Simulation summary

monoclinic cesium lanthanum dysprosium selenide Cs3LaDy2Se6 (C2/m, monoclinic) was studied in HSE06 (remark: 4f levels left out), where its computed Eg (direct) equals 3.05 eV.
monoclinic CuAu4 intermetallic (C2/m, monoclinic) was studied in r²SCAN, where its CIELAB lightness equals 83, its redness (a*) equals 4, its CIELAB b* equals 13 and its chroma (C*ab) equals 14.
monoclinic barium yttrium iridium oxide Ba4YIr3O12 (C2/m, monoclinic) was studied in r²SCAN, where its net magnetization equals 0.0 μ_B/atom.
Within r2SCAN+rVV10, rhombohedral strontium rhodium phosphide Sr2RhP (R3m, rhombohedral) is found to have an electric field gradient Vzz at Rh of 8.68 ×10²¹ V/m², an asymmetry parameter η of the Rh EFG tensor of 0.00, an electric field gradient Vzz at P of -1.10 ×10²¹ V/m² and an asymmetry parameter η of the P EFG tensor of 0.00.
trigonal rubidium vanadium bromide RbVBr3 (P-3c1, trigonal) was studied in r2SCAN+U+rVV10, where its valence-band separation Ev1 − Ev2 within the VBM spin channel equals 0.00 eV.
Within r²SCAN, orthorhombic FeSn3 intermetallic (Cmce, orthorhombic) is found to have a computed band gap including spin-orbit coupling of 0.00 eV.
Within HSE06, orthorhombic potassium iron fluoride KFe3F9 (Amm2, orthorhombic) is found to have a maximum absolute local magnetic moment on Fe (atomic-sphere integration) of 4.07 μ_B and a maximum absolute local magnetic moment on F (atomic-sphere integration) of 0.10 μ_B.
Within r2SCAN+U+rVV10, In2TiBr2Cl4 (C2/m) is found to have a n(In 5s) per atom summed over filled states of 1.9, an occupied In 5s band centre relative to the VBM of -2.19 eV, a n(In 5p) per atom summed over filled states of 0.8, a n(Ti 3d) per atom summed over filled states of 2.4, a n(Br 4p) per atom summed over filled states of 5.3 and an occupied Br 4p band centre relative to the VBM of -2.44 eV.
Within r²SCAN, YMg2Ir (Cmcm) is found to have an ε″ (interband, 3 eV) of 13 and an ε″ (interband, 5 eV) of 5.5.
trigonal rubidium calcium lead bromide Rb3CaPb2Br9 (P-3m1, trigonal) was studied in r2SCAN+rVV10 shifted to the HSE06 gap, where its E_onset (direct absorption, α = 1/μm) equals 3.73 eV, its computed absorption onset relative to the band gap equals 0.10 eV, its E_onset (direct absorption, α = 10/μm) equals 3.98 eV, its direct-transition absorption coefficient α(589 nm) equals 0.00 per μm and its limiting efficiency of a 0.5-micrometre-thick solar cell based on the direct absorption spectrum equals 0.5 %.
orthorhombic zinc beryllium iodide ZnBeI4 (I222, orthorhombic) was studied in r2SCAN shifted to the HSE06 gap + spin-orbit coupling, where its E_onset (direct absorption, α = 1/μm) equals 4.21 eV, its computed absorption onset relative to the band gap equals 0.48 eV, its E_onset (direct absorption, α = 10/μm) equals 4.48 eV, its direct-transition absorption coefficient α(589 nm) equals 0.00 per μm and its limiting efficiency of a 0.5-micrometre-thick solar cell based on the direct absorption spectrum equals 0.0 %.
L12 Ni3Cu was studied in r²SCAN, where its heat of formation equals 0.1 eV atom⁻¹.